Computed values

| compound | symmetry | case | functional | remark | result |
|---|---|---|---|---|---|
| rutile TiO<sub>2</sub> | - | nearest-neighbor Al<sub>Ti</sub>–V<sub>O</sub> pair, q = 0, S = 1/2, approximately C1 symmetry | r²SCAN on HSE06 geometries | - | net spin on all the Al atoms 0.00 electrons; net spin on all the O atoms 0.02 electrons; net spin on all the Ti atoms 0.97 electrons |
| cyclo-C(CH<sub>2</sub>)CHCHCHCH adsorbed on Ir(211) | - | - | optB88-vdW//rev-vdW-DF2 | the same calculation in rev-vdW-DF2 missed its lab check on binding energies | harmonic free energy of adsorption at 10 Pa (200 °C) -2.40 eV; harmonic free energy of adsorption at 10 Pa (300 °C) -2.10 eV; harmonic free energy of adsorption at 10 Pa (400 °C) -1.81 eV |
| Co adatom on Mo(100) | - | - | transition-state theory on RPBE with PBEsol's prefactor | the same calculation in r2SCAN+rVV10 missed its lab check on barriers; the program warned about an electronic state; functionals disagree on its spin | rate per path of hopping in the easiest direction (25 °C) 0.00021 s⁻¹; rate per path of hopping in the easiest direction (100 °C) 0.38 s⁻¹; rate per path of hopping in the easiest direction (250 °C) 2000 s⁻¹; rate per path of hopping in the easiest direction (400 °C) 230000 s⁻¹ |
| Ti_Hf substitutional defect in the TiN(111)/m-HfO<sub>2</sub>(001)/TiN(111) heterostructure | - | 2.8 Å from the outer electrode plane, interface 1, nearest neighbours 6 O, 6.3×10¹³ per cm² | PBEsol | one site in one model; not checked against measurements | formation energy at the electrode's Fermi level (against hcp Ti and hcp Hf) 0.92 eV |
| SiH<sub>4</sub> on an initially clean (100) surface of ZrN | - | molecularly adsorbed at 0.73 per nm² | r²SCAN+rVV10 | the program warned about an electronic state | shortest bond from adsorbate H to surface Zr 2.27 Å; shortest bond from adsorbate Si to surface N 1.74 Å; largest change in Si-H bond length on adsorption 0.114 Å |
| amorphous Si3N4 with 4.3 NH2 and 4.3 NH per nm² | - | reaction Mo(CO)6 → MoC6O6(NH2)* (in which the surface's Si-N bond parts, with what it took from the surface in brackets) at a full inhibitor layer of HCOOH (bound by HCOOH + NH2* → CHO2* + NH3; 4.3 per nm²), 1.16 nm² cell | ωB97M-V//r²SCAN+rVV10 | not checked against measurements; its edge-sharing tetrahedra may be unusually reactive; one patch of a glass that a learned potential made; the slab has a lower form | transition-state energy (relative to the separated reactants) 0.97 eV; activation barrier (from the adsorbed state) 1.59 eV; shift of the transition-state energy by the inhibitor (inhibited less uninhibited surface, each at its best site) -0.19 eV; reaction energy (from the separated reactants to the adsorbed products) -0.50 eV |
| the gas-phase dissociation InCl3(PMe3) → InCl3 + PMe3 | - | - | B2GP-PLYP-D3(BJ)//ωB97X-D3(BJ) | not checked against measurements | bond dissociation energy at 0 K 1.63 eV |
| bare AlN(10-10) | - | surface Al atom (bonded to 3 N, and to N of the adsorbate; level with the adsorbate-free surface's top heavy atom) beside intact adsorbed NH3, coverage 1.08 per nm² | r²SCAN ΔSCF on r²SCAN+rVV10 geometries | its lab check passed, but had no case like this | core-level Al 2p3/2 binding-energy shift (relative to the substrate's own line) 0.41 eV; initial-state part of the Al 2p3/2 shift (relative to the substrate's own line) 0.16 eV; final-state (screening) part of the Al 2p3/2 shift (relative to the substrate's own line) 0.25 eV |
| amorphous InZnO_x (In/Zn = 1/3) | - | Zn atom (bonded to 4 O; 3.82 Å from the defect) at an O vacancy holding one H (charge +1; as H on metal; the missing O was bonded to 1 In and 3 Zn; nearest metals Zn at 1.7 Å, In at 2.1 Å, Zn at 2.2 Å, Zn at 2.5 Å and Zn at 3.1 Å) | HSE06 on r²SCAN geometries | such values missed their lab check; a learned potential made the glass | quadrupole coupling C_Q of ⁶⁷Zn -25.3 MHz |
| Cu<sub>2</sub>O(100) surface bearing 5.6 bridging OH groups per nm², representing the native oxide of copper | - | reaction Ru(EtCp)(dmpd) → C14H19Ru* + H* (by C-H scission; Ru(EtCp)(dmpd) = (2,4-dimethylpentadienyl)(ethylcyclopentadienyl)ruthenium), surface cell area 1.43 nm² | r²SCAN+rVV10 | - | Bader charge of the reacting Cu atom at the transition state 0.55 e; Bader charge of the reacting O atom at the transition state -1.18 e; Bader charge of the reacting C atom at the transition state -0.43 e; Bader charge of the reacting H atom at the transition state 0.41 e |
| In<sub>2</sub>O<sub>3</sub>(111) (bixbyite, Ia-3, fluorinated surface, 3.4 F/nm²) | - | reaction In* + F* + Sn(acac)2(g) → In(acac)* + SnF(acac)(g) at a top In atom (originally bonded to 3 O and 3 F), 1.78 nm² supercell | rev-vdW-DF2//r²SCAN+rVV10 | not checked against measurements; a state may be metastable | reaction energy of the ligand's uptake -0.42 eV |
| clean Si(001)-(2×1) surface | - | reaction NH3(g) → NH2* + H* (dissociative adsorption) at neighbouring atoms of two dimers in one row (bare Si and bare Si), 2.36 nm² supercell | rev-vdW-DF2//r²SCAN+rVV10 | r2SCAN+rVV10 missed its lab check on barriers; the path was followed in a higher electronic state | activation barrier (from the adsorbed state) 0.98 eV; transition-state energy (relative to the separated reactants) -0.50 eV; reverse barrier 1.26 eV |
| an isolated pair of neutral I and Lu atoms | - | lowest electronic state found, relative to the separate atoms | scalar-relativistic PBE0 | not checked against measurements | interaction energy (0.9 Å apart) 451.6 eV; interaction energy (1 Å apart) 291.5 eV; interaction energy (1.1 Å apart) 192.6 eV; interaction energy (1.2 Å apart) 128.4 eV; interaction energy (1.3 Å apart) 86.58 eV; interaction energy (1.4 Å apart) 59.33 eV |
| amorphous InGaZnO_x (In/Ga/Zn molar ratio 1/3/6) | - | Zn atom (bonded to 4 O; 3.61 Å from the defect) at an O vacancy holding one H (charge -1; as H on metal; the missing O was bonded to 1 In and 2 Zn; nearest metals Zn at 1.8 Å, In at 2.1 Å, Zn at 2.8 Å, Zn at 2.8 Å and Zn at 3.0 Å) | r²SCAN | not checked against measurements; a learned potential made the glass; it may ionize in a larger cell; metals trap two of the electrons, and in HSE06 such forms are almost never as stable as charge +1; without the cell's charged background, about 0.2 eV higher per unit of positive charge; with the core hole its sign may differ | initial-state Zn 1s binding-energy shift (relative to its element's mean in the defect-free film) -0.11 eV; initial-state Zn 1s binding-energy shift (relative to the same atom without the defect) 0.01 eV |
| gaseous Rh(NH2NH)Cl2 | - | - | PW6B95-D3(BJ)//ωB97X-D3(BJ) | - | energy of the triplet relative to the singlet 29.5 kJ/mol |
| monoclinic HfO<sub>2</sub> | P2<sub>1</sub>/c | point defect Ni<sub>Hf</sub>, charge 0, spin 1, about C1 symmetry, nucleus: O with 3 Hf at 2.03 to 2.16 Å, 4.5 Å from the atom with the most spin | r²SCAN on HSE06 geometries | the ground state is unsure | quadrupole coupling eQVzz/h of ¹⁷O -1.13 MHz; net spin on the atom (in its Voronoi cell) 0.043 electrons |